Simulation summary

r2SCAN gives AuLa2Mg4Pd [Amm2, orthorhombic] (remark: metallic, and in good metals electrons carry most of the heat) a bulk over shear modulus of 2.12, a longitudinal sound speed of 3.96 km/s, a transverse sound speed of 2.13 km/s, a mean sound speed of 2.38 km/s, a Debye temperature of 245 K and a minimum lattice thermal conductivity of 0.55 W/(m K).

r2SCAN predicts that NiS6V3 [P-1, triclinic] has an electrons per atom (filled shells, Ni 3d) of 8.5, a band centre from the Fermi level (filled shells, Ni 3d) of -2.66 eV, an electrons per atom (filled shells, V 3d) of 3.7, a band centre from the Fermi level (filled shells, V 3d) of -2.54 eV, an electrons per atom (filled shells, S 3p) of 4.6 and a band centre from the Fermi level (filled shells, S 3p) of -3.76 eV.